Calculated properties

oxygen vacancy in amorphous InGaZnO₄, mean value over the sites
functional: DFT-r2SCAN
remark: a learned potential made the glass; probably too shallow; leaves out levels buried in the valence band, so may be too shallow; some of its traps are shallow in r2SCAN, and may ionise in a larger cell
occupied Kohn–Sham defect level relative to the CBM, q = 0: -0.68 eV